Y3Sc2AlPN5 in P1, No. 1, middle one of the dopant pairs | PET-OMat-S (machine-learned potential) | defect pairing energy (negative when pairing is favourable): 0.097 eV
TaMn4Al3 in P4/mmm, No. 123 | MACE-MPA-0 (machine-learned potential) | heat of formation: -0.27 eV per atom
InGa2TeSe2 in P3m1, P substituting for Te (site 2 of 2), 1 in 8 | PET-OMat-S+D3(BJ) (machine-learned potential) | substitution energy E_sub: 0.65 eV
ordered Rb0.5K1.5TeBr4I2 in Pm, No. 6 | PBEsol | reciprocal of the direction-averaged inverse hole effective mass: 1.039 m_e | ΔE_mix vs. C2/m K2TeBr4I2 and C2/m Rb2TeBr4I2: 0.821 meV/atom